Calculations on SrAl₂SiO₃N₂ (P2₁2₁2₁) with r2SCAN yield a conduction-band effective mass along c of 0.38 m0, an electron effective mass along b of 0.41 m0 and an electron effective mass along a of 0.42 m0.
Calculations on Li6BeO4 (P63mc) with r2SCAN yield an ab-plane effective electron mass of 0.88 m0 and a conduction-band effective mass along c of 1.5 m0.
With r²SCAN+U, we obtain for Ba₂Co₂PaO₆ (barium cobalt protactinium oxide) (R3̄m) an ab-plane effective electron mass of 14 m0 and a conduction-band effective mass along c of 3.9 m0.
Calculations on Na₂NbO₂(AsO₄) (C2/c) with r2SCAN yield a conduction-band effective mass along c of 0.93 m0 and an electron effective mass along b of 12 m0.
With r2SCAN, we obtain for silver bismuth tungstate (I4̄) an ab-plane effective electron mass of 0.89 m0 and a conduction-band effective mass along c of 26 m0.
Calculations on Sr₃Ga₂P₄ (strontium gallium phosphide) (C2/c) with r2SCAN yield an electron effective mass along b of 0.35 m0, an electron eff. mass (9° off the (100) normal) of 0.67 m0 and a conduction-band effective mass at 9° from the c axis of 0.82 m0.
With r²SCAN+rVV10, we obtain for Na₂LiNpCl₈ (sodium lithium neptunium chloride) (P2/m) an electron effective mass at 17° from the a axis of 13 m0, an electron effective mass along b of 20 m0 and an effective electron mass at 17° to the ab-plane normal of 38 m0.
Calculations on La₂ONAt (C2/m) with r²SCAN+rVV10 yield an electron eff. mass (6° off the (100) normal) of 0.42 m0, an electron effective mass along b of 0.43 m0 and a conduction-band effective mass at 6° from the c axis of 0.72 m0.
Calculations on Cs3WCl2F6 (C2/m) with r²SCAN+U yield a conduction-band effective mass along c of 30 m0.
Calculations on silver aluminium oxide (I4̄2d) with r2SCAN yield an ab-plane effective electron mass of 0.37 m0 and a conduction-band effective mass along c of 0.40 m0.
Calculations on Rb₃Ac₂BiSe₆ (rubidium actinium bismuth selenide) (C2/m) with r²SCAN+rVV10 yield an effective electron mass at 5° to the ab-plane normal of 0.65 m0, an electron effective mass at 5° from the a axis of 1.2 m0 and an electron effective mass along b of 1.2 m0.
Calculations on Ba3Co(CN)3 (P63/m) with r2SCAN yield an ab-plane effective electron mass of 0.91 m0 and a conduction-band effective mass along c of 1.4 m0.
Calculations on C20H26N4O6 (P-1) with r²SCAN+rVV10 yield an electron effective mass along a of 1.9 m0.
Calculations on Rb2SrOs2O7 (I4/mmm) with r2SCAN yield an ab-plane effective electron mass of 0.58 m0.
With r²SCAN+U, we obtain for Na₂Ni(CO₃)₂ (R3̄) an ab-plane effective electron mass of 3.7 m0 and a conduction-band effective mass along c of 6.4 m0.
With r²SCAN+rVV10, we obtain for KSeBr₃ (P2₁/m) an electron effective mass along b of 3.2 m0, an electron eff. mass (19° off the (100) normal) of 4.0 m0 and a conduction-band effective mass at 19° from the c axis of 9.1 m0.